1. monoclinic MgO6PdY2 in P21/c, #14, (11-2) slab: r2SCAN meta-GGA surface energy 1.63 J/m2
2. monoclinic Ge2N4Si in P21/m, #11, (001) slab: r2SCAN meta-GGA surface energy 1.86 J/m2